Q: What does r2SCAN give for titanium substituting for nickel at the coincidence interface of NiAl(110) with body-centered cubic tantalum (110) (substituting on the most compressed Ni site, one solute atom per 0.70 nm², matched at 2:3 surface cells, rotated by 0°, Ta strained by 0.1% and 0.1%) (remark: not checked against measurements; an idealized interface, with no sites tried inside the Ta)?
A: The segregation energy from substitutional solution in the NiAl bulk (negative when the solute is bound) is -0.04 eV.